Relaxed structures from a DFT study of CH3C(CH)CH2 adsorbed on Al/Cu-terminated η2-CuAl(001) (axes b < c < a)

They can include metastable forms and reference structures, such as a clean host or a free molecule. Learned potentials proposed many of the starting structures, and made any amorphous part.

A slab (Al60C4Cu55H6), relaxed in rev-vdW-DF2 with the first 80 atoms held:
125
Lattice="11.861 0 0 -5.7262 10.3872 0 0 0 30" pbc="T T F"
Al 3.222 1.439 6
Cu 5.719 1.651 6.026
Al -0.295 3.516 6
Cu 2.202 3.728 6.026
Al 8.048 5.594 6
Cu -1.315 5.806 6.026
Al 4.531 7.671 6
Cu 7.028 7.883 6.026
Al 1.013 9.749 6
Cu 3.511 9.961 6.026
Al 8.217 1.863 6.053
Al 4.699 3.94 6.053
Al 1.182 6.018 6.053
Al -2.335 8.095 6.053
Al 6.008 10.173 6.053
Cu 1.074 1.818 7.314
Cu 9.417 3.895 7.314
Cu 5.9 5.973 7.314
Cu 2.382 8.05 7.314
Cu -1.135 10.128 7.314
Cu 10.333 1.429 7.399
Cu 6.815 3.507 7.399
Cu 3.298 5.584 7.399
Cu -0.219 7.662 7.399
Cu -3.737 9.739 7.399
Al 5.745 1.694 8.638
Al 2.228 3.772 8.638
Al -1.29 5.849 8.638
Al 7.054 7.926 8.638
Al 3.536 10.004 8.638
Al 2.954 0.985 8.86
Al -0.563 3.063 8.86
Al 7.78 5.14 8.86
Al 4.263 7.217 8.86
Al 0.745 9.295 8.86
Al 0.163 0.276 9.083
Al 8.507 2.353 9.083
Al 4.989 4.431 9.083
Al 1.472 6.508 9.083
Al -2.046 8.586 9.083
Cu 7.436 0.541 10.321
Cu 3.919 2.618 10.321
Cu 0.401 4.696 10.321
Cu -3.116 6.773 10.321
Cu 5.227 8.851 10.321
Cu 4.834 0.152 10.406
Cu 1.317 2.229 10.406
Cu -2.201 4.307 10.406
Cu 6.143 6.384 10.406
Cu 2.625 8.462 10.406
Al 9.552 0.107 11.668
Cu 0.189 0.319 11.694
Al 2.686 0.531 11.72
Al 6.035 2.185 11.668
Cu 8.532 2.397 11.694
Al -0.832 2.608 11.72
Al 2.517 4.262 11.668
Cu 5.015 4.474 11.694
Al 7.512 4.686 11.72
Al -1 6.34 11.668
Cu 1.497 6.551 11.694
Al 3.995 6.763 11.72
Al -4.518 8.417 11.668
Cu -2.02 8.629 11.694
Al 0.477 8.841 11.72
Cu 7.404 0.486 12.982
Cu 3.886 2.564 12.982
Cu 0.369 4.641 12.982
Cu -3.148 6.718 12.982
Cu 5.195 8.796 12.982
Cu 4.802 0.097 13.067
Cu 1.284 2.175 13.067
Cu -2.233 4.252 13.067
Cu 6.111 6.33 13.067
Cu 2.593 8.407 13.067
Al 0.214 0.362 14.305
Al 8.557 2.44 14.305
Al 5.04 4.517 14.305
Al 1.523 6.595 14.305
Al -1.995 8.672 14.305
Al 5.797 1.766 14.541
Al 2.264 3.835 14.528
Al -1.255 5.929 14.532
Al 7.094 7.91 14.605
Al 3.513 10.068 14.569
Al 2.992 1.052 14.724
Al 4.251 7.215 14.652
Al 0.732 9.358 14.748
Al -0.534 3.108 14.76
Al 7.851 5.175 14.777
Cu 5.426 9.231 15.934
Cu -3.794 9.628 15.947
Cu 10.289 1.264 16.081
Cu 6.735 3.395 16.091
Cu 3.216 5.427 16.054
Cu -0.287 7.513 16.073
Cu 7.739 0.992 16.236
Cu 4.184 3.056 16.178
Cu 0.661 5.111 16.193
Cu -2.89 7.278 16.288
Al 8.933 3.092 17.112
Al 5.431 5.209 17.132
Al 1.952 7.272 17.082
Cu 4.389 7.368 17.095
Al -1.6 9.309 17.097
Cu 3.044 1.114 17.218
Cu 0.9 9.456 17.241
Al 5.531 1.303 17.31
Cu -0.469 3.146 17.279
Al 1.959 3.284 17.263
Cu 7.844 5.394 17.3
Al -1.521 5.458 17.298
Al 0.519 0.707 17.375
Al 6.807 7.922 17.643
Al 3.47 9.718 17.553
C -5.131 9.461 19
H -4.153 9.799 19.385
C 4.24 9.71 19.468
C 5.65 10.097 19.622
H 4.099 8.634 19.668
H 3.574 10.286 20.127
H -0.922 1.708 20.336
H 0.796 1.235 20.52
C -0.24 0.871 20.559
H 11.399 0.549 21.591

A slab (Al60C4Cu55H6), relaxed in rev-vdW-DF2 with the first 80 atoms held:
125
Lattice="11.861 0 0 -5.7262 10.3872 0 0 0 30" pbc="T T F"
Al 3.222 1.439 6
Cu 5.719 1.651 6.026
Al -0.295 3.516 6
Cu 2.202 3.728 6.026
Al 8.048 5.594 6
Cu -1.315 5.806 6.026
Al 4.531 7.671 6
Cu 7.028 7.883 6.026
Al 1.013 9.749 6
Cu 3.511 9.961 6.026
Al 8.217 1.863 6.053
Al 4.699 3.94 6.053
Al 1.182 6.018 6.053
Al -2.335 8.095 6.053
Al 6.008 10.173 6.053
Cu 1.074 1.818 7.314
Cu 9.417 3.895 7.314
Cu 5.9 5.973 7.314
Cu 2.382 8.05 7.314
Cu -1.135 10.128 7.314
Cu 10.333 1.429 7.399
Cu 6.815 3.507 7.399
Cu 3.298 5.584 7.399
Cu -0.219 7.662 7.399
Cu -3.737 9.739 7.399
Al 5.745 1.694 8.638
Al 2.228 3.772 8.638
Al -1.29 5.849 8.638
Al 7.054 7.926 8.638
Al 3.536 10.004 8.638
Al 2.954 0.985 8.86
Al -0.563 3.063 8.86
Al 7.78 5.14 8.86
Al 4.263 7.217 8.86
Al 0.745 9.295 8.86
Al 0.163 0.276 9.083
Al 8.507 2.353 9.083
Al 4.989 4.431 9.083
Al 1.472 6.508 9.083
Al -2.046 8.586 9.083
Cu 7.436 0.541 10.321
Cu 3.919 2.618 10.321
Cu 0.401 4.696 10.321
Cu -3.116 6.773 10.321
Cu 5.227 8.851 10.321
Cu 4.834 0.152 10.406
Cu 1.317 2.229 10.406
Cu -2.201 4.307 10.406
Cu 6.143 6.384 10.406
Cu 2.625 8.462 10.406
Al 9.552 0.107 11.668
Cu 0.189 0.319 11.694
Al 2.686 0.531 11.72
Al 6.035 2.185 11.668
Cu 8.532 2.397 11.694
Al -0.832 2.608 11.72
Al 2.517 4.262 11.668
Cu 5.015 4.474 11.694
Al 7.512 4.686 11.72
Al -1 6.34 11.668
Cu 1.497 6.551 11.694
Al 3.995 6.763 11.72
Al -4.518 8.417 11.668
Cu -2.02 8.629 11.694
Al 0.477 8.841 11.72
Cu 7.404 0.486 12.982
Cu 3.886 2.564 12.982
Cu 0.369 4.641 12.982
Cu -3.148 6.718 12.982
Cu 5.195 8.796 12.982
Cu 4.802 0.097 13.067
Cu 1.284 2.175 13.067
Cu -2.233 4.252 13.067
Cu 6.111 6.33 13.067
Cu 2.593 8.407 13.067
Al 0.214 0.362 14.305
Al 8.557 2.44 14.305
Al 5.04 4.517 14.305
Al 1.523 6.595 14.305
Al -1.995 8.672 14.305
Al 5.789 1.76 14.525
Al 2.266 3.839 14.534
Al -1.253 5.932 14.533
Al 7.095 7.945 14.588
Al 3.533 10.063 14.563
Al -0.53 3.126 14.748
Al 7.844 5.163 14.736
Al 0.743 9.362 14.749
Al 2.977 1.036 14.759
Al 4.298 7.254 14.784
Cu 10.258 1.311 16.027
Cu 5.448 9.262 16.021
Cu 6.748 3.361 16.05
Cu 3.209 5.443 16.073
Cu -0.29 7.533 16.074
Cu -3.829 9.601 16.098
Cu 7.723 0.989 16.2
Cu 4.187 3.055 16.166
Cu 0.66 5.155 16.186
Cu -2.863 7.258 16.246
Al 5.457 5.182 17.031
Al 0.594 1.019 17.063
Al 8.939 3.097 17.109
Al 1.942 7.293 17.107
Al -1.591 9.327 17.118
Cu 7.863 5.34 17.223
Cu 3.06 1.155 17.264
Al 5.544 1.323 17.312
Cu -0.466 3.233 17.258
Al 2.014 3.408 17.312
Al -1.525 5.481 17.313
Cu 4.373 7.364 17.297
Cu 0.88 9.472 17.25
Al 6.872 7.71 17.548
Al 3.4 9.763 17.536
C 5.621 7.652 19.107
H 10.979 0.058 19.18
C 4.341 9.853 19.347
H 5.704 6.668 19.596
C 4.618 8.44 19.671
H 3.719 10.347 20.107
H 2.662 8.118 20.534
C 3.715 7.851 20.727
H 3.801 6.759 20.789
H 3.971 8.285 21.709

A slab (Al60C4Cu55H6), relaxed in rev-vdW-DF2 with the first 80 atoms held:
125
Lattice="11.861 0 0 -5.7262 10.3872 0 0 0 30" pbc="T T F"
Al 3.222 1.439 6
Cu 5.719 1.651 6.026
Al -0.295 3.516 6
Cu 2.202 3.728 6.026
Al 8.048 5.594 6
Cu -1.315 5.806 6.026
Al 4.531 7.671 6
Cu 7.028 7.883 6.026
Al 1.013 9.749 6
Cu 3.511 9.961 6.026
Al 8.217 1.863 6.053
Al 4.699 3.94 6.053
Al 1.182 6.018 6.053
Al -2.335 8.095 6.053
Al 6.008 10.173 6.053
Cu 1.074 1.818 7.314
Cu 9.417 3.895 7.314
Cu 5.9 5.973 7.314
Cu 2.382 8.05 7.314
Cu -1.135 10.128 7.314
Cu 10.333 1.429 7.399
Cu 6.815 3.507 7.399
Cu 3.298 5.584 7.399
Cu -0.219 7.662 7.399
Cu -3.737 9.739 7.399
Al 5.745 1.694 8.638
Al 2.228 3.772 8.638
Al -1.29 5.849 8.638
Al 7.054 7.926 8.638
Al 3.536 10.004 8.638
Al 2.954 0.985 8.86
Al -0.563 3.063 8.86
Al 7.78 5.14 8.86
Al 4.263 7.217 8.86
Al 0.745 9.295 8.86
Al 0.163 0.276 9.083
Al 8.507 2.353 9.083
Al 4.989 4.431 9.083
Al 1.472 6.508 9.083
Al -2.046 8.586 9.083
Cu 7.436 0.541 10.321
Cu 3.919 2.618 10.321
Cu 0.401 4.696 10.321
Cu -3.116 6.773 10.321
Cu 5.227 8.851 10.321
Cu 4.834 0.152 10.406
Cu 1.317 2.229 10.406
Cu -2.201 4.307 10.406
Cu 6.143 6.384 10.406
Cu 2.625 8.462 10.406
Al 9.552 0.107 11.668
Cu 0.189 0.319 11.694
Al 2.686 0.531 11.72
Al 6.035 2.185 11.668
Cu 8.532 2.397 11.694
Al -0.832 2.608 11.72
Al 2.517 4.262 11.668
Cu 5.015 4.474 11.694
Al 7.512 4.686 11.72
Al -1 6.34 11.668
Cu 1.497 6.551 11.694
Al 3.995 6.763 11.72
Al -4.518 8.417 11.668
Cu -2.02 8.629 11.694
Al 0.477 8.841 11.72
Cu 7.404 0.486 12.982
Cu 3.886 2.564 12.982
Cu 0.369 4.641 12.982
Cu -3.148 6.718 12.982
Cu 5.195 8.796 12.982
Cu 4.802 0.097 13.067
Cu 1.284 2.175 13.067
Cu -2.233 4.252 13.067
Cu 6.111 6.33 13.067
Cu 2.593 8.407 13.067
Al 0.214 0.362 14.305
Al 8.557 2.44 14.305
Al 5.04 4.517 14.305
Al 1.523 6.595 14.305
Al -1.995 8.672 14.305
Al 5.783 1.755 14.527
Al 2.263 3.851 14.538
Al 3.588 10.075 14.528
Al -1.221 5.864 14.57
Al 7.037 7.966 14.582
Al 2.992 1.044 14.722
Al -0.508 3.082 14.746
Al 7.781 5.142 14.671
Al 4.274 7.293 14.779
Al 0.773 9.339 14.758
Cu -2.87 7.125 15.946
Cu -3.792 9.626 15.962
Cu 10.239 1.292 16.077
Cu 6.719 3.355 16.055
Cu 3.23 5.461 16.081
Cu -0.36 7.558 16.077
Cu 7.672 0.967 16.189
Cu 4.174 3.062 16.171
Cu 0.635 5.173 16.228
Cu 5.553 9.287 16.269
Al 0.587 0.996 17.105
Al 8.933 3.119 17.105
Al 5.446 5.185 17.114
Cu 7.849 5.303 17.124
Al 1.897 7.237 17.101
Cu 3.018 1.139 17.208
Cu -0.491 3.254 17.239
Al 5.437 1.207 17.255
Al 1.988 3.402 17.305
Cu 4.446 7.392 17.296
Cu 0.773 9.416 17.277
Al 3.301 9.61 17.293
Al -1.86 9.114 17.529
Al -1.544 5.595 17.556
Al 7.173 7.689 17.554
C -2.996 8.367 19.033
H -0.591 7.045 19.322
C -1.494 6.433 19.474
H -3.717 9.044 19.528
C -2.674 7.22 19.769
H -1.303 5.613 20.18
H 7.858 5.691 20.449
C -3.617 6.668 20.8
H 7.384 7.329 20.973
H -3.101 6.479 21.754

A slab (Al60C4Cu55H6), relaxed in rev-vdW-DF2 with the first 80 atoms held:
125
Lattice="11.861 0 0 -5.7262 10.3872 0 0 0 30" pbc="T T F"
Al 3.222 1.439 6
Cu 5.719 1.651 6.026
Al -0.295 3.516 6
Cu 2.202 3.728 6.026
Al 8.048 5.594 6
Cu -1.315 5.806 6.026
Al 4.531 7.671 6
Cu 7.028 7.883 6.026
Al 1.013 9.749 6
Cu 3.511 9.961 6.026
Al 8.217 1.863 6.053
Al 4.699 3.94 6.053
Al 1.182 6.018 6.053
Al -2.335 8.095 6.053
Al 6.008 10.173 6.053
Cu 1.074 1.818 7.314
Cu 9.417 3.895 7.314
Cu 5.9 5.973 7.314
Cu 2.382 8.05 7.314
Cu -1.135 10.128 7.314
Cu 10.333 1.429 7.399
Cu 6.815 3.507 7.399
Cu 3.298 5.584 7.399
Cu -0.219 7.662 7.399
Cu -3.737 9.739 7.399
Al 5.745 1.694 8.638
Al 2.228 3.772 8.638
Al -1.29 5.849 8.638
Al 7.054 7.926 8.638
Al 3.536 10.004 8.638
Al 2.954 0.985 8.86
Al -0.563 3.063 8.86
Al 7.78 5.14 8.86
Al 4.263 7.217 8.86
Al 0.745 9.295 8.86
Al 0.163 0.276 9.083
Al 8.507 2.353 9.083
Al 4.989 4.431 9.083
Al 1.472 6.508 9.083
Al -2.046 8.586 9.083
Cu 7.436 0.541 10.321
Cu 3.919 2.618 10.321
Cu 0.401 4.696 10.321
Cu -3.116 6.773 10.321
Cu 5.227 8.851 10.321
Cu 4.834 0.152 10.406
Cu 1.317 2.229 10.406
Cu -2.201 4.307 10.406
Cu 6.143 6.384 10.406
Cu 2.625 8.462 10.406
Al 9.552 0.107 11.668
Cu 0.189 0.319 11.694
Al 2.686 0.531 11.72
Al 6.035 2.185 11.668
Cu 8.532 2.397 11.694
Al -0.832 2.608 11.72
Al 2.517 4.262 11.668
Cu 5.015 4.474 11.694
Al 7.512 4.686 11.72
Al -1 6.34 11.668
Cu 1.497 6.551 11.694
Al 3.995 6.763 11.72
Al -4.518 8.417 11.668
Cu -2.02 8.629 11.694
Al 0.477 8.841 11.72
Cu 7.404 0.486 12.982
Cu 3.886 2.564 12.982
Cu 0.369 4.641 12.982
Cu -3.148 6.718 12.982
Cu 5.195 8.796 12.982
Cu 4.802 0.097 13.067
Cu 1.284 2.175 13.067
Cu -2.233 4.252 13.067
Cu 6.111 6.33 13.067
Cu 2.593 8.407 13.067
Al 0.214 0.362 14.305
Al 8.557 2.44 14.305
Al 5.04 4.517 14.305
Al 1.523 6.595 14.305
Al -1.995 8.672 14.305
Al 2.28 3.841 14.538
Al -1.255 5.912 14.527
Al 7.091 8.006 14.527
Al 5.725 1.762 14.57
Al 3.579 10.009 14.581
Al 2.945 1.043 14.747
Al -0.53 3.125 14.722
Al 0.746 9.296 14.671
Al 7.806 5.185 14.758
Al 4.324 7.264 14.779
Cu 7.625 0.927 15.946
Cu 10.26 1.327 15.962
Cu 6.792 3.334 16.076
Cu 3.223 5.466 16.081
Cu -0.306 7.505 16.055
Cu -3.812 9.59 16.077
Cu 4.223 3.054 16.227
Cu 0.666 5.133 16.171
Cu -2.858 7.186 16.189
Cu 5.451 9.347 16.269
Al 0.589 0.995 17.106
Al 5.421 5.156 17.101
Al 1.911 7.273 17.115
Al -1.582 9.329 17.105
Cu 0.854 9.434 17.124
Cu 3.087 1.141 17.238
Cu -0.46 3.194 17.208
Al 2.019 3.384 17.305
Cu 7.872 5.223 17.277
Al -1.568 5.345 17.256
Cu 4.327 7.463 17.296
Al 6.822 7.531 17.293
Al 8.879 2.771 17.529
Al 5.645 1.351 17.555
Al 3.27 9.993 17.554
C 8.772 1.417 19.034
H 6.454 2.886 19.321
H 9.712 1.11 19.529
C 6.354 1.8 19.473
C 7.611 1.145 19.768
H 5.543 1.572 20.178
H 1.163 9.647 20.472
C 7.582 0.057 20.803
H 2.845 9.993 20.96
H 7.195 0.432 21.764

A slab (Al60C4Cu55H6), relaxed in rev-vdW-DF2 with the first 80 atoms held:
125
Lattice="11.861 0 0 -5.7262 10.3872 0 0 0 30" pbc="T T F"
Al 3.222 1.439 6
Cu 5.719 1.651 6.026
Al -0.295 3.516 6
Cu 2.202 3.728 6.026
Al 8.048 5.594 6
Cu -1.315 5.806 6.026
Al 4.531 7.671 6
Cu 7.028 7.883 6.026
Al 1.013 9.749 6
Cu 3.511 9.961 6.026
Al 8.217 1.863 6.053
Al 4.699 3.94 6.053
Al 1.182 6.018 6.053
Al -2.335 8.095 6.053
Al 6.008 10.173 6.053
Cu 1.074 1.818 7.314
Cu 9.417 3.895 7.314
Cu 5.9 5.973 7.314
Cu 2.382 8.05 7.314
Cu -1.135 10.128 7.314
Cu 10.333 1.429 7.399
Cu 6.815 3.507 7.399
Cu 3.298 5.584 7.399
Cu -0.219 7.662 7.399
Cu -3.737 9.739 7.399
Al 5.745 1.694 8.638
Al 2.228 3.772 8.638
Al -1.29 5.849 8.638
Al 7.054 7.926 8.638
Al 3.536 10.004 8.638
Al 2.954 0.985 8.86
Al -0.563 3.063 8.86
Al 7.78 5.14 8.86
Al 4.263 7.217 8.86
Al 0.745 9.295 8.86
Al 0.163 0.276 9.083
Al 8.507 2.353 9.083
Al 4.989 4.431 9.083
Al 1.472 6.508 9.083
Al -2.046 8.586 9.083
Cu 7.436 0.541 10.321
Cu 3.919 2.618 10.321
Cu 0.401 4.696 10.321
Cu -3.116 6.773 10.321
Cu 5.227 8.851 10.321
Cu 4.834 0.152 10.406
Cu 1.317 2.229 10.406
Cu -2.201 4.307 10.406
Cu 6.143 6.384 10.406
Cu 2.625 8.462 10.406
Al 9.552 0.107 11.668
Cu 0.189 0.319 11.694
Al 2.686 0.531 11.72
Al 6.035 2.185 11.668
Cu 8.532 2.397 11.694
Al -0.832 2.608 11.72
Al 2.517 4.262 11.668
Cu 5.015 4.474 11.694
Al 7.512 4.686 11.72
Al -1 6.34 11.668
Cu 1.497 6.551 11.694
Al 3.995 6.763 11.72
Al -4.518 8.417 11.668
Cu -2.02 8.629 11.694
Al 0.477 8.841 11.72
Cu 7.404 0.486 12.982
Cu 3.886 2.564 12.982
Cu 0.369 4.641 12.982
Cu -3.148 6.718 12.982
Cu 5.195 8.796 12.982
Cu 4.802 0.097 13.067
Cu 1.284 2.175 13.067
Cu -2.233 4.252 13.067
Cu 6.111 6.33 13.067
Cu 2.593 8.407 13.067
Al 0.214 0.362 14.305
Al 8.557 2.44 14.305
Al 5.04 4.517 14.305
Al 1.523 6.595 14.305
Al -1.995 8.672 14.305
Al 5.818 1.758 14.513
Al -1.242 5.927 14.53
Al 7.092 7.985 14.531
Al 3.579 10.073 14.532
Al 2.221 3.794 14.58
Al 2.995 0.981 14.708
Al 4.293 7.268 14.682
Al -0.575 3.128 14.756
Al 7.799 5.174 14.778
Al 0.766 9.327 14.757
Cu 3.199 5.496 15.913
Cu 4.138 2.979 15.989
Cu 10.268 1.291 16.084
Cu 6.654 3.382 16.142
Cu -0.251 7.474 16.123
Cu -3.816 9.584 16.064
Cu 7.699 0.963 16.173
Cu 0.695 5.097 16.161
Cu -2.883 7.171 16.176
Cu 5.503 9.299 16.167
Al 0.638 1.039 17.124
Al 8.922 3.062 17.107
Cu 4.365 7.348 17.125
Al -1.618 9.259 17.109
Cu 3.065 1.116 17.2
Al 5.508 1.296 17.274
Cu -0.416 3.228 17.273
Cu 7.769 5.253 17.304
Al -1.53 5.437 17.284
Al 6.769 7.463 17.272
Cu 0.849 9.401 17.254
Al 3.285 9.531 17.256
Al 5.047 4.947 17.468
Al 1.889 7.033 17.514
Al 2.208 3.506 17.575
C 3.403 4.3 19.008
H 1 5.616 19.349
H 4.123 3.626 19.507
C 1.904 6.238 19.455
C 3.096 5.463 19.727
H 1.735 7.073 20.149
H 4.354 7.037 20.464
C 4.049 6.014 20.751
H 4.954 5.4 20.85
H 3.555 6.095 21.734
